Computed values

crystal & case & theory & remark & transition level above valence band of GaAs (+1/-1) [eV] & transition level below conduction band of GaAs (+1/-1) [eV] & transition level above valence band of amorphous Al2O3 (+1/-1) [eV] & transition level below conduction band of amorphous Al2O3 (+1/-1) [eV] \\
\hline
As vacancy in the interfacial region between Al2O3 and the Ga-terminated GaAs(001) substrate & 1.7 Å into the GaAs from interface 1, the upper cation-terminated (001) face of GaAs against Al2O3, at a site bonded to 4 Ga & HSE06 & one site in one model; the defect moves or rebonds away from this site; includes a wider rearrangement of the stack; a lower state of another sort isn't counted; not converged with the cell's size; this method missed its lab check & 0.91 & 0.34 & 3.67 & 1.77 \\